DFT results

formula & space group & case & theory & average volume per atom [Å3/atom] \\
\hline
Li2LaAlO4 & I-42m & +0.8% biaxial strain in the (110) plane & DFT (LDA) & 10.9 \\
ordered Cd0.25Zn0.75Se0.5Te0.5 & Pm, no. 6 & -1.2% biaxial strain in the (010) plane & SOGGA & 25.9 \\
VRu2Zn & P4/mmm & - & MS-B86bl & 13.3 \\
KNa2Bi & Fm-3m & - & DFT-PBEsol & 30.1 \\